Simulation summary

| compound | space group | method | result |
|---|---|---|---|
| Hf₂ZrPd₄Si₄ | Immm, orthorhombic | SevenNet-l3i5 (machine-learned potential) | G_Hill 57.61 GPa; VRH-averaged elastic modulus E 155.8 GPa; ν_H 0.352; longitudinal wave speed c_L in a polycrystal 5.258 km s⁻¹; shear sound speed (polycrystalline) 2.511 km s⁻¹; elastic Debye temperature θ_D 331.6 K |
| Ge2TeSe | P4/mmm | LDA | G_Hill 49.99 GPa; VRH-averaged elastic modulus E 119.2 GPa; ν_H 0.192 |